Simulation summary

- Sr2SbBr (R-3m, no. 166), Vac_Sb^{0} defect, 28-site supercell: PBEsol (remark: doubtful) M_tot per cell 0.245 Bohr magnetons, maximum spin magnetic moment on a single atom 0.004 Bohr magnetons